| Crystal | Space group | Case | Functional | Remark | Result |
|---|---|---|---|---|---|
| V5S8 (pentavanadium octasulfide) | C2/m, #12 | Cu_S (site 2 of 3), 1 of 16 replaced | r²SCAN+rVV10 | - | total magnetization of the cell 19 μB; largest single-site spin moment (m_max) 1.992 μB |
| Ru2Rh2NiAl5 | P4mm, #99 | - | HSE06 | doubtful: it includes the strain energy of another functional's geometry | E_form -1.07 eV per atom |
| YSc2Pd4In | R-3m, #166 | (10-10) surface, 4.0 Å thin film | HSE06 | - | work function Φ 3.21 eV |
| ScBi3Se6 | P2_1/m, #11 | (0 1 0) surface, 8.0 Å thin film | LDA | - | VBM depth below vacuum 5.57 eV |
| Cr3Si-type V3Pt | - | - | PBEsol+SOC | - | N(E) within ~0.4 eV of EF 1.240 states/eV per atom |
| BaSrAu4 | Immm, #71 | (1 0 0) surface, 4.7 Å thin film | PBEsol | doubtful | work function Φ 3.64 eV |
| Ga7As2Sb5 | Cm, #8 | Sn_Sb (site 5 of 5), 1 of 15 replaced | HSE06 | doubtful: it includes the strain energy of another functional's geometry | substitution energy E_sub 1.02 eV |
| Sc4BBr3Cl2 | C2/m, #12 | (0 1 0) surface, 3.6 Å thin film | PBEsol | - | E_surf 0.77 J/m2 |
| La6CO5 | C2/m | neutral O vacancy (site 1 of 3), 36-atom cell | HSE06 | - | N(E) within ~0.4 eV of EF 0.316 states/eV per atom |
| VZn5Pt3 | Imm2 | - | r2SCAN | - | V/N 14.2 Å³ per atom |
| OsO2Cl2 | - | F substituting for Cl in a sheet, 1 in 8 | r2SCAN | doubtful: the cells may be in different spin or electronic states, so their differences needn't come from the stated change | N(E) within ~0.4 eV of EF 0.502 states/eV per atom; total magnetization of the cell 3.559 μB |
| SrCaAuN | Cmcm, #63 | (0 0 1) surface, 9.8 Å thin film | rMS-RPBEl | - | computed energy band gap 0.00 eV |
| Au4Al | Cmmm, #65 | (0 1 0) surface, 4.9 Å thin film | r²SCAN+SOC | - | E_surf 1.00 J/m2 |
| Sc2Ni5Cu5 | Pmmm | Hf substituting for Sc (next to 10 Cu and 8 Ni), 1 in 4 | PBEsol | - | substitution energy E_sub 0.32 eV |
| Mn2Fe2Co | Fmmm | - | PBEsol+DMFT | - | maximum PM-phase persistent d-shell moment 1.718 μB; largest instantaneous d-shell magnetic moment 2.558 μB |
| Sr2SbBr | - | (001) film, about 10 Å thick ({100} on the underlying cubic axes), with Bi for the outermost Sb | HSE06 | - | computed energy band gap 1.54 eV |